Computed values

formula  case  theory  remark  relative energy E_rel with the polar configuration as reference [meV per 4-atom cell]
an SnS-type monolayer of Sn2STe (Sn and S above, Sn and Te below)  in a form with the polar displacement turned along the zigzag axis, on the polar form's lattice  r2SCAN meta-GGA  not checked against measurements; the gap closes away from the polar form, so it's sensitive to the k-mesh  258.76
monolayer SnSiSSe in the SnS structure (Si, Se above, Sn, S below)  in a form that is relaxed from a start with the two planes slid opposite ways, and the metals close together between the chalcogens, on the polar form's lattice  r2SCAN meta-GGA  not checked against measurements; the gap closes away from the polar form, so it's sensitive to the k-mesh  -281.35
SnS-type monolayer of SnSiS2 (Si and S above, Sn and S below)  in a form with the cell's two metals shifted opposite ways, on the polar form's lattice  r2SCAN meta-GGA  not checked against measurements; the gap closes away from the polar form, so it's sensitive to the k-mesh  256.62
monolayer SnGeSeTe in the SnS structure (Ge, Se above, Sn, Te below)  nonpolar reference, fully relaxed  r2SCAN meta-GGA  not checked against measurements; the gap closes away from the polar form, so it's sensitive to the k-mesh  258.16
SnS-type monolayer Ge2SSe with Ge and S in the upper half and Ge and Se in the lower half  diagonally polarized form, fully relaxed  r2SCAN meta-GGA  not checked against measurements; the gap closes away from the polar form, so it's sensitive to the k-mesh  151.17
SnS-type monolayer Pb2SeTe with Pb and Se in the upper half and Pb and Te in the lower half  nonpolar reference, fully relaxed  r2SCAN meta-GGA  not checked against measurements  15.33
an SnS-type monolayer of PbGeS2 (Ge and S above, Pb and S below)  in a form with no polar shift, on its own relaxed lattice  r²SCAN+rVV10  not checked against measurements  168.34
an SnS-type monolayer of GeTe  in a form with the polar displacement along the diagonal, on its own relaxed lattice  DFT (PBEsol)  not checked against measurements; the gap closes, so it's sensitive to the k-mesh  2.66
an SnS-type monolayer of GeSe  at +2% strain along the zigzag axis with the other axis held, in a form that is relaxed from a start with the two planes slid opposite ways, and the metals close together between the chalcogens, on the polar form's lattice  r2SCAN meta-GGA  not checked against measurements  -41.51